DFT results

Crystal & Space group & Case & Method & Remark & Result \\
\hline
In$_{5}$RhSc & P4/mmm & neutral antisite indium on the scandium sublattice, 28-atom cell, chemical potentials of the pure elements & HSE06 & doubtful: it includes the strain energy of another functional's geometry & formation energy 2.65 eV \\
CuCo$_{3}$Ru & R3m & (11$\bar{2}$0) face, 3.8 Å thick layer & PBEsol+DMFT & - & largest lasting moment of a d shell in the paramagnet 1.375 μB; largest instantaneous moment of a d shell 1.790 μB; mass enhancement of the quasiparticles 3.022 \\
Al$_{4}$Fe$_{3}$Mn & P4/mmm & cobalt substituting for iron (site 2 of 2), 1 out of 12 & PBEsol+DMFT & - & largest lasting moment of a d shell in the paramagnet 2.512 μB; largest instantaneous moment of a d shell 2.924 μB \\
TiHf$_{3}$C$_{4}$ & Pmmm & - & optB88-vdW & - & density of states within about 0.4 eV of the Fermi level 0.146 states/eV per atom \\
Sn$_{2}$GeSi & I2$_{1}$2$_{1}$2$_{1}$ & phosphorus substituting for tin (next to 2 Ge and 2 Sn), 1 out of 16 & PET-MAD-S 1.6+D3(BJ) (machine-learned potential) & - & substitution energy 0.46 eV \\
NbZr$_{2}$Hf$_{2}$S$_{10}$ & P$\bar{3}$m1 & neutral antisite sulfur on the hafnium sublattice, cell size N$_{atoms}$ = 45 & r²SCAN & - & density of states within about 0.4 eV of the Fermi level 0.188 states/eV per atom \\
La$_{4}$Mg$_{4}$N$_{4}$SO$_{3}$ & Cm & - & MACE-MPA-0 (machine-learned potential) & - & highest zone-centre vibration of the computed cell 502.1 cm⁻¹ \\
AlAgPdHf & F$\bar{4}$3m & (110) face, 6.8 Å thick layer & r2SCAN+D3(BJ)-ATM+SOC & doubtful: it includes the strain energy of another functional's geometry & surface energy 1.74 J/m2 \\
plutonium (Pu) & Fddd & (110) face, 10.3 Å thick layer & r²SCAN & - & surface energy 1.70 J/m2 \\
MnZrSr$_{2}$O$_{6}$ & Fm$\bar{3}$m & lanthanum substituting for strontium, 1 out of 8 & r2SCAN+rVV10 & not the ground state; doubtful: the moment doesn't fit the electron count, so bands are partly filled on this k-mesh & net spin moment of the cell 12.25 μB; largest spin moment on one atom 2.679 μB \\
Nb$_{7}$Ta & I4/mmm & neutral nitrogen in an interstitial position, cell size N$_{atoms}$ = 32 & PBEsol & - & density of states within about 0.4 eV of the Fermi level 1.200 states/eV per atom \\
tetragonal perovskite strontium hafnate & - & tungsten substituting for hafnium, 1 out of 6 & r²SCAN & - & net spin moment of the cell 2 μB \\